| Crystal | Space group | System | Theory | Result |
|---|---|---|---|---|
| TiSn2S4Se2 | C2/m | - | PBEsol+DMFT | largest lasting moment of a d shell in the paramagnet 0.043 μB; largest instantaneous moment of a d shell 1.413 μB |
| hexagonal Mo2GaC | No. 187 | - | PBEsol+DMFT | largest lasting moment of a d shell in the paramagnet 0.111 μB; largest instantaneous moment of a d shell 1.752 μB; mass enhancement of the quasiparticles 1.129 |
| orthorhombic TiCo6Al6 | No. 71 | (001) in-plane biaxial strain of +1% | PBEsol+DMFT | largest lasting moment of a d shell in the paramagnet 0.433 μB; largest instantaneous moment of a d shell 1.686 μB; mass enhancement of the quasiparticles 1.590 |
| cubic CrCo2Ge | No. 225 | (110) in-plane biaxial strain of -1.5% | PBEsol+DMFT | largest lasting moment of a d shell in the paramagnet 2.727 μB; largest instantaneous moment of a d shell 3.137 μB |